{"compound": "La2AsBr2", "space_group": "C2/m, monoclinic", "method": "rVV10", "calculated band gap [eV]": 0.00}
{"compound": "intermetallic Cd3Pd", "space_group": "I4/mmm, tetragonal", "method": "HSE06", "calculated band gap [eV]": 0.00}
{"compound": "ordered BaYAs0.5P0.5", "space_group": "Imma, orthorhombic", "method": "HSE03", "calculated band gap [eV]": 0.00}
{"compound": "Ag2Cu", "space_group": "I4/mmm", "method": "HISS", "calculated band gap [eV]": 0.00}
{"compound": "intermetallic Ti6InSn", "space_group": "P-6m2, hexagonal", "method": "SCAN+rVV10", "calculated band gap [eV]": 0.00}
{"compound": "AgIn2", "space_group": "P4/nmm", "experiment": "AgIn2 (C16, I4/mcm): band gap 0 eV (a metal, no gap)", "method": "HSE06", "calculated band gap [eV]": 0.00}
{"compound": "zirconium tin sulfide Zr2SnS6", "space_group": "C2/m, monoclinic", "method": "rVV10", "calculated band gap [eV]": 0.52}
{"compound": "nickel tantalum oxide NiTaO4", "space_group": "F222, orthorhombic", "system": "constrained to the FeTaO4 lattice", "method": "HISS", "remark": "doubtful", "calculated band gap [eV]": 1.65}
{"compound": "KLaO2", "space_group": "R-3m", "system": "at 7.5 GPa", "method": "PBE0@PBE", "calculated band gap [eV]": 5.94}
{"compound": "calcium monoaluminate", "space_group": "P2_1/m, monoclinic", "method": "LDA", "calculated band gap [eV]": 4.99}
{"compound": "wurtzite boron monophosphide", "space_group": "P6_3mc, hexagonal", "system": "uniaxially strained by +1.6% along [11-20], zero transverse strain", "experiment": "unstrained BP (F-43m): band gap 2.0 eV (298 K)", "method": "CAM-B3LYP", "calculated band gap [eV]": 4.72}
{"compound": "intermetallic NbVW2", "space_group": "Fm-3m, cubic", "method": "HSE06", "calculated band gap [eV]": 0.00}
{"compound": "BaHfP2O8", "space_group": "P-3m1", "method": "LDA+U", "calculated band gap [eV]": 4.34}
{"compound": "rubidium sodium indium iodide Rb2NaInI4", "space_group": "P2/m, monoclinic", "system": "-1.5% isotropic strain within the (100) plane", "method": "LDA", "calculated band gap [eV]": 2.62}
{"compound": "barium magnesium silver silicide BaMgAg2Si", "space_group": "I-4m2, tetragonal", "method": "HSE06", "calculated band gap [eV]": 0.00}
{"compound": "Ti3S2Se2Te2", "space_group": "P3m1, trigonal", "method": "HSE06+D3(BJ)", "calculated band gap [eV]": 0.00}
{"compound": "platinum selenide PtSe", "space_group": "P4_2/mmc, tetragonal", "method": "HISS", "calculated band gap [eV]": 1.66}
{"compound": "YHBr2", "space_group": "P63/mmc", "system": "+2.4% biaxial strain in the (0001) plane, other dimensions held", "method": "LDA", "calculated band gap [eV]": 3.16}
{"compound": "ε-tricobalt nitride", "system": "-2.25% isotropic strain within the (11-20) plane", "method": "PBEsol+DMFT", "calculated band gap [eV]": 0.00}
{"compound": "indium orthotantalate", "space_group": "P2_1/c, monoclinic", "method": "DD-PBE0", "calculated band gap [eV]": 5.58}
{"compound": "ordered Hf0.5Ti0.5Te2", "space_group": "P2/m, monoclinic", "method": "HISS+SOC", "calculated band gap [eV]": 0.00}
{"compound": "indium gallium aluminum phosphide In2Ga3AlP6", "space_group": "Pmm2, orthorhombic", "method": "HSE06", "calculated band gap [eV]": 2.06}
{"compound": "PtSiO3", "space_group": "C2/m, monoclinic", "method": "r²SCAN+rVV10", "remark": "doubtful", "calculated band gap [eV]": 1.51}
{"compound": "ordered Hf0.25Zr0.5Ti0.25O2", "space_group": "Cmm2, orthorhombic", "method": "B3PW91", "calculated band gap [eV]": 4.55}